1. one N atom replacing one O atom in a-InGaZnO4 at a reduced density of 5.53 g/cm³, where the host O had bonds of 1.83, 1.98, 2.16 and 2.49 Å to Ga, Zn, In and Zn, respectively: HSE06 hybrid DFT (remark: a learned potential made the glass; not checked against measurements, and a related check on crystals missed; one site in one model) reaction energy for filling the oxygen vacancy with ½N2 (charge state 0 → -1, Fermi level at the CBM, negative if favorable) -0.01 eV, reaction energy for filling the oxygen vacancy with ½N2 (charge state +2 → -1, Fermi level at the CBM, negative if favorable) -0.98 eV